Crystal  Symmetry  System  Functional  Remark  Result  expt.
Pd₂KCs₃Cl₈  Fmmm  -  PET-OMAD-S (machine-learned potential)  -  Hill-averaged shear modulus GH 7.07 GPa; Hill-averaged Young's modulus 17.66 GPa; highest phonon frequency at q = 0 for the cell used in the calculation 327.9 1/cm; enthalpy of mixing ΔH_mix from the P4/mmm end members Cs₂PdCl₄ and K₂PdCl₄ 4.987 meV/atom; VRH Poisson's ratio 0.248; vL (polycrystal) 2.552 km/s  -
cadmium telluride (CdTe)  -  (110) surface, 18.4-Å-thick slab  PBEsol+D3  -  surface energy σ 0.42 J/m2  -
beta-silicon nitride  -  neutral nitrogen vacancy (site 2 of 2), silicon-rich, 28 atoms/cell  PBE+D3  doubtful: it includes the strain energy of another functional's geometry  formation energy 3.43 eV  -
Co₃Mn  Pm3̄m  -  PBEsol  -  ΔEf 0.02 eV atom⁻¹  -
TaMoS2Se2  P3m1  Cl substituting for Se (next to 3 Mo), 1 in 8  rev-vdW-DF2  -  ΔE_sub 0.26 eV  -
SbGaSe₂Te  C2/m  atomically thin sheet, 1-layer  LDA  -  work function φ 5.40 eV  -
ZnScInO₄  R3m  -  PBE  doubtful: it includes the strain energy of another functional's geometry  ΔEf -2.23 eV atom⁻¹  -
Li₂ClBr  P3m1  -  PBEsol  -  cell parameter a 4.008 angstrom; unit-cell parameter c 6.403 angstrom  -
ZnCdC₄N₄S₄  I4̄  neutral carbon vacancy, supercell of 28 atoms  PBEsol  -  total spin magnetic moment of the cell 2 Bohr magnetons; maximum site-projected spin moment 0.745 Bohr magnetons  -
D022 Pd₃Nb(100) slab  I4/mmm  3.9-Å-thick slab  PBE  -  average distance from each atom to its closest neighbor 2.640 angstrom; film thickness t from the outermost nuclear positions 2.463 angstrom; shortest interatomic distance d_min 2.600 angstrom  -
AuScGe  P4/nmm  -  PBEsol  doubtful  mean density of states in a window of roughly ±0.2 eV centred on EF 0.382 states/eV per atom  -
LiAg  -  (110) film, about 13 Å thick, with Zr for the outermost Li  PBE  -  average distance from each atom to its closest neighbor 2.741 angstrom; thickness between the outermost atoms 12.01 angstrom; separation between a replacement atom and the closest atom in the rest of the thin film 2.793 angstrom  -
AlInAg₂Se₄(100) slab  I4̄  15.0-Å-thick slab  PBEsol  -  conduction band minimum below the vacuum level 5.34 eV  -
wurtzite ZnSe  P63mc  (11-20) surface, 8.1 Å film  r2SCAN  -  surface energy σ 0.37 J/m2  ZnSe (F-43m): surface energy 0.6 J/m² ((110) face, fracture energy, fracture experiments)
InTl₂LiF₆  Fm3̄m  tin on the indium site, substitution level 1/4  PBEsol  -  total spin magnetic moment of the cell 1 Bohr magnetons; maximum site-projected spin moment 0.169 Bohr magnetons  -
GaAlCdTe₄  I4̄  -  MS2  -  mean atomic volume 32.2 A^3/atom  -